Simulation summary

monoclinic Br1 I2 P1 Zn3 in Pm, neutral Vac_I center (2-fold site), 28-site supercell | r²SCAN | net spin moment of the cell 1 μB | largest spin moment on one atom 0.234 μB
cubic Br3 Ca3 Sb1 in Pm-3m, neutral Br_Sb center, 28-site supercell | PBEsol+D3(BJ)-ATM | net spin moment of the cell 0.001 μB | largest spin moment on one atom 0.000 μB
β-Lu2Si2O7, Au_Si center, on 1 of 6 sublattice sites | OFR2 | net spin moment of the cell 1 μB | largest spin moment on one atom 0.431 μB
rhombohedral Ag3 Cu1 F8 in R-3m, neutral Vac_F center (2-fold site), 24-site supercell | MS-B86bl | net spin moment of the cell 0.924 μB | largest spin moment on one atom 0.990 μB
cubic pyrochlore Ca2Nb2O7, Na_Ca center, on 1 of 8 sublattice sites | PBEsol+SOC | net spin moment of the cell 0.998 μB | largest spin moment on one atom 0.306 μB | largest orbital moment on one atom, in size 0.010 μB
ZrO2 in P42/nmc, Au substituting for Zr, 1 in 16 | r2SCAN+D3(BJ)-ATM | net spin moment of the cell 1 μB | largest spin moment on one atom 0.355 μB
trigonal Bi1 Cl6 Cs1 Mn1 in P312, neutral Vac_Cl center, 27-site supercell | rVV10+U (remark: doubtful: the run may have ended in a false, metastable or unconverged electronic or spin state) | net spin moment of the cell 16 μB
orthorhombic Cl5 Cs2 Ir1 O1 in Cmcm, Se_O center, on 1 of 4 sublattice sites | PBEsol (remark: doubtful: two programs disagree under PBEsol) | net spin moment of the cell 8 μB
tetragonal Cu2 O8 Sr5 in I4/mmm, neutral Vac_O center, 45-site supercell | r2SCAN+D3(BJ)-ATM (remark: doubtful: the moment doesn't fit the electron count, so bands are partly filled on this k-mesh) | net spin moment of the cell 1.778 μB | largest spin moment on one atom 0.478 μB
wurtzite GaAs in P63mc, Ta substituting for Ga, 1 in 24 | AM05 (remark: doubtful: the moment doesn't fit the electron count, so bands are partly filled on this k-mesh) | net spin moment of the cell 1.75 μB | largest spin moment on one atom 0.925 μB
rhombohedral Ga1 N5 Sc2 Y2 in R-3m, neutral Vac_Y center, 30-site supercell | PBEsol (remark: doubtful: the moment doesn't fit the electron count, so bands are partly filled on this k-mesh) | net spin moment of the cell 1.64 μB | largest spin moment on one atom 0.237 μB
SiWO5 in C2/c, Bi substituting for Si, 1 in 4 | r²SCAN | net spin moment of the cell 1 μB | largest spin moment on one atom 0.198 μB
trigonal H6 K2 Si1 in P-3m1, neutral Vac_K center, 54-site supercell | r²SCAN (remark: doubtful) | net spin moment of the cell 0.333 μB | largest spin moment on one atom 0.011 μB
Ba2LaRuO6 in R-3, Ta substituting for Ba, 1 in 6 | vdW-DF2 | net spin moment of the cell 6 μB | largest spin moment on one atom 1.532 μB
Ti4MnAu3 in P4/mmm, neutral Ti-on-Au antisite (13-fold site), 32-atom cell | r²SCAN (remark: doubtful) | net spin moment of the cell 12.21 μB
Mg2Cd3S4Se in R3m, Mn substituting for Cd (site 3 of 3), 16.7% Mn | r²SCAN | net spin moment of the cell 5 μB | largest spin moment on one atom 4.438 μB
Bi1 Ga1 Sb2 Se6, Cd_Ga center in a sheet, on 1 of 4 sublattice sites | LDA (remark: doubtful) | net spin moment of the cell 0.361 μB | largest spin moment on one atom 0.046 μB
monoclinic Al3 In1 N7 Sc3 in Cm, neutral Vac_Al center (site 3 of 3), 42-site supercell | r2SCAN+D3(BJ) (remark: doubtful: the moment doesn't fit the electron count, so bands are partly filled on this k-mesh) | net spin moment of the cell 2.526 μB | largest spin moment on one atom 0.389 μB
β-MgMoO4 in C2/m, Ga_Mg center (site 2 of 2), x_Ga = 12.5% | LDA | net spin moment of the cell 1 μB | largest spin moment on one atom 0.506 μB
VMoPt14 in P4/mmm, neutral Pt vacancy (site 1 of 5), 32-atom cell | TASK (remark: doubtful) | net spin moment of the cell 0.532 μB
rhombohedral Hf1 Mg1 O6 Y2 in R3, neutral Vac_Y center (site 2 of 2), 40-site supercell | r2SCAN+D3(BJ)-ATM | net spin moment of the cell 3 μB | largest spin moment on one atom 0.669 μB
YGaAl6N8 in P-42m, neutral N vacancy (next to 3 Al and 1 Ga), 32-atom cell | LDA (remark: doubtful: the moment doesn't fit the electron count, so bands are partly filled on this k-mesh) | net spin moment of the cell 0.556 μB | largest spin moment on one atom 0.153 μB
wolframite-type NiMoO4, Se_Ni center, on 1 of 4 sublattice sites | r²SCAN (remark: not the ground state) | net spin moment of the cell 4 μB | largest spin moment on one atom 1.662 μB
trigonal Pt1 S3 Se3 Sn2 in P3m1, Ga_Sn center (site 1 of 2), x_Ga = 12.5% | r2SCAN+D3(BJ) (remark: doubtful: the moment doesn't fit the electron count, so bands are partly filled on this k-mesh) | net spin moment of the cell 0.588 μB | largest spin moment on one atom 0.055 μB
hexagonal Ba1 Ni1 O3 in P63mc, Mo_Ni center, on 1 of 6 sublattice sites | r²SCAN | net spin moment of the cell 2 μB | largest spin moment on one atom 1.521 μB
triclinic Rb1 S2 Sb1 in P-1, Cl_S center (site 1 of 4), on 1 of 16 sublattice sites | r2SCAN+D3(BJ)-ATM | net spin moment of the cell 1 μB | largest spin moment on one atom 0.260 μB
orthorhombic Se3 Te1 Zn4 in Amm2, neutral Vac_Zn center (next to 3 Se and 1 Te), 32-site supercell | r2SCAN+D3(BJ) (remark: doubtful: the moment doesn't fit the electron count, so bands are partly filled on this k-mesh) | net spin moment of the cell 1.022 μB | largest spin moment on one atom 0.239 μB
rhombohedral O6 Sn1 Sr4 in R-3c, Bi_Sn center, on 1 of 4 sublattice sites | PBEsol | net spin moment of the cell 1 μB | largest spin moment on one atom 0.140 μB
scheelite-type SrMoO4 in I41/a, Rh_Mo center, x_Rh = 25% | mTASK | net spin moment of the cell 1 μB | largest spin moment on one atom 0.450 μB
LiNbO3-type MgTiO3 in R3c, Fe_Mg center, on 1 of 8 sublattice sites | r²SCAN | net spin moment of the cell 4 μB | largest spin moment on one atom 3.613 μB
monoclinic Mg1 S5 Se1 Zn5 in Cm, neutral Vac_Zn center (site 1 of 5), 36-site supercell | r2SCAN+rVV10 | net spin moment of the cell 1.921 μB | largest spin moment on one atom 0.302 μB
cubic H6 Ir1 K2 Na1 in Fm-3m, Ti_Ir center, on 1 of 4 sublattice sites | AK13 | net spin moment of the cell 1 μB | largest spin moment on one atom 0.931 μB